Calculated properties

Formula	Space group	Case	Method	Remark	Result
wolframite-type ScTaO$_4$	-	W-for-Ta substitution	r²SCAN with HSE06 band edges	-	number of unpaired spins in charge state -1 2
Hg$_2$P$_2$O$_7$·2H$_2$O	P-1	vacancy on the H sublattice, site 2i at 0.42 0.96 0.25	r²SCAN with HSE06 band edges	-	number of unpaired spins in charge state +2 1; number of unpaired spins in charge state +1 0.00; number of unpaired spins in charge state 0 1; number of unpaired spins in charge state -1 0.00
Ca$_2$ZrO$_4$	Pbam	Nb-for-Zr substitution	r²SCAN with HSE06 band edges	-	number of unpaired spins in charge state -1 2
orthorhombic Y2TiO5	Pnma	interstitial Y	r²SCAN with HSE06 band edges	further charges may be stable	number of unpaired spins in charge state +1 2
normal spinel Mg$_2$TiO$_4$	-	Ti interstitial	r²SCAN with HSE06 band edges	-	number of unpaired spins in charge state 0 2
Sr$_2$CaBN$_3$	P4/mmm	N on the B site	r²SCAN with HSE06 band edges	further charges may be stable	number of unpaired spins in charge state -2 2
Zn$_3$Mo$_2$O$_9$	P2$_1$/m	Cl-for-O substitution, site 2e at 0.58 0.25 0.16	r²SCAN with HSE06 band edges	-	number of unpaired spins in charge state -1 0.00
Sr$_2$InNbO$_6$	P2$_1$/c	vacancy on the Nb sublattice	r²SCAN with HSE06 band edges	-	number of unpaired spins in charge state +3 2; number of unpaired spins in charge state +2 1; number of unpaired spins in charge state +1 0.00; number of unpaired spins in charge state -1 0.00
orthorhombic ZnSiN$_2$	-	N interstitial	r²SCAN with HSE06 band edges	-	number of unpaired spins in charge state -3 0.00
fergusonite HoTaO$_4$	C2/c	Co-for-Ta substitution	r²SCAN with HSE06 band edges	-	number of unpaired spins in charge state +2 4
SrGeTeO$_6$	P312	O interstitial	r²SCAN with HSE06 band edges	-	number of unpaired spins in charge state +2 0.00
PbAs2O6	P-31m	Mo on As's site	r²SCAN with HSE06 band edges	-	number of unpaired spins in charge state -1 2
titanite-type CaAlSiO$_4$F	-	vacancy on the Si sublattice	r²SCAN with HSE06 band edges	-	number of unpaired spins in charge state +4 4
NaCl-type SrS	-	N-for-S substitution	r²SCAN+rVV10 with HSE06 band edges	-	number of unpaired spins in charge state +3 2
scheelite LuVO$_4$	-	vacancy on the vanadium sublattice	r²SCAN with HSE06 band edges	-	number of unpaired spins in charge state +3 2
tetragonal YNbO4	I41/a	Nb vacancy	r²SCAN with HSE06 band edges	-	number of unpaired spins in charge state +3 2
HfO2	Pca21	interstitial Ru	r²SCAN with HSE06 band edges	further charges may be stable	number of unpaired spins in charge state +1 1
SrTiSiO$_5$	C2/c	vacancy on the Ti sublattice	r²SCAN with HSE06 band edges	further charges may be stable	number of unpaired spins in charge state 0 2
MgSnN$_2$	Pna2$_1$	N on the Sn site	r²SCAN with HSE06 band edges	-	number of unpaired spins in charge state +2 1; number of unpaired spins in charge state -1 0.00
chalcopyrite CuAlTe$_2$	-	vanadium-for-Cu substitution	r²SCAN+rVV10 with HSE06 band edges	-	number of unpaired spins in charge state +2 2; number of unpaired spins in charge state +1 3; number of unpaired spins in charge state 0 4; number of unpaired spins in charge state -1 5
Aurivillius-phase CaBi$_2$Ta$_2$O$_9$	Cmc2$_1$	Ca on the Bi site	r²SCAN with HSE06 band edges	-	number of unpaired spins in charge state +2 1; number of unpaired spins in charge state +1 0.00; number of unpaired spins in charge state -1 0.00
Li$_2$GeO$_3$	Cmc2$_1$	Li on the Ge site	r²SCAN with HSE06 band edges	-	number of unpaired spins in charge state 0 1; number of unpaired spins in charge state -1 0.00; number of unpaired spins in charge state -2 1; number of unpaired spins in charge state -3 0.00
beta-Ca$_3$Al$_2$N$_4$	-	N interstitial	r²SCAN with HSE06 band edges	-	number of unpaired spins in charge state +1 2
SrMoO$_4$	P2$_1$/c	vacancy on the O sublattice, site 4e at 0.12 0.65 0.61	r²SCAN with HSE06 band edges	-	number of unpaired spins in charge state -2 2